First-principles data

Q: What does DFT (PBEsol) give for HoAgSb2 in P4/nmm (remark: 4f levels left out)?
A: The theoretical band gap is 0.0 eV.

Task: estimate the HSE06 hybrid DFT result for LuBi2O4Br in P4/mmm.
Answer: theoretical band gap 2.4 eV